Task: estimate the PBE0 result for HfAuIn [F-43m] (+2% biaxial strain in the (001) plane, other dimensions held).
Answer: theoretical band gap 1.1 eV

Q: What does GGA-PBEsol give for CaNiCuSi [P63mc]?
A: The bulk modulus B is 82 GPa.